crystal	symmetry	system	theory	lattice constant a [Å]	b-axis lattice constant [Å]	unit-cell parameter c [Å]	crystal density [g cm⁻³]	nearest-neighbor distance averaged over all atoms [Å]	shortest bond length from Se to its first coordination sphere [Å]
In3GaSe4	Cm, #8	uniaxial [010] strain of +3.6%	PBE+D3(BJ)	16.40	4.107	6.817	5.319	2.595	2.482